Computed values

Q: What does HSE06 give for a nearest-neighbor Mg_{Al}–O_{N} pair in AlN (charge +1, spin 1/2, about Cs symmetry, nucleus: Mg with 3 N at 1.98 to 2.21 Å and 1 O at 2.02 Å, part of the defect, 2.21 Å from the atom with the most spin) (remark: the isotropic part lacks core polarization)?
A: The smallest-magnitude principal value of the ²⁵Mg hyperfine tensor is 6.32 MHz, the intermediate-magnitude principal value of the ²⁵Mg hyperfine tensor is 12.4 MHz and the ²⁵Mg HFC principal component Aii (largest in magnitude) is 12.5 MHz.

Task: estimate the HSE06 result for a nearest-neighbor Mg_{Hf}–W_{Hf} pair in ZrHfO4 (Pc) (polar orthorhombic phase, Hf and Zr in alternate (001) planes, charge +1, spin 1/2, about C1 symmetry, nucleus: Mg with 6 O at 2.03 to 2.38 Å, part of the defect, 2.1 Å from the atom with the most spin) (remark: the isotropic part lacks core polarization).
Answer: smallest-magnitude principal value of the ²⁵Mg hyperfine tensor 2.37 MHz, intermediate-magnitude principal value of the ²⁵Mg hyperfine tensor 3.11 MHz and ²⁵Mg HFC principal component Aii (largest in magnitude) 3.15 MHz

Q: What does HSE06 give for a nearest-neighbor Mg_{In}–Ti_{In} pair in bixbyite In2O3 (charge +1, spin 1/2, on the In site with 6 O at a mean 2.18 Å and the In site with 6 O at a mean 2.19 Å, about C1 symmetry, nucleus: Mg with 6 O at 2.07 to 2.48 Å, part of the defect, 2.48 Å from the atom with the most spin) (remark: a lower, rearranged state exists; the isotropic part lacks core polarization)?
A: The smallest-magnitude principal value of the ²⁵Mg hyperfine tensor is 0.25 MHz, the intermediate-magnitude principal value of the ²⁵Mg hyperfine tensor is 0.72 MHz and the ²⁵Mg HFC principal component Aii (largest in magnitude) is 0.75 MHz.

Task: estimate the HSE06 result for a nearest-neighbor Sc_{Mg}–V_{Mg} pair in MgO (charge +2, spin 3/2, about C2v symmetry, nucleus: Mg with 6 O at 2.03 to 2.20 Å, 4.78 Å from the atom with the most spin, mean of 2 alike) (remark: the isotropic part lacks core polarization).
Answer: smallest-magnitude principal value of the ²⁵Mg hyperfine tensor 1.01 MHz, intermediate-magnitude principal value of the ²⁵Mg hyperfine tensor 1.69 MHz and ²⁵Mg HFC principal component Aii (largest in magnitude) 1.69 MHz